When BaLaSb2Te6 [P21/c] is calculated with r²SCAN+rVV10, the hole effective mass mh* at 17° to the [10−1] axis is 0.14 m₀, the mh* along b is 2.2 m₀ and the hole effective mass at 31° from the a* axis is 2.9 m₀.
When Ca6GaIn5 [Cmmm] is calculated with r2SCAN, the bulk elastic modulus is 39 GPa.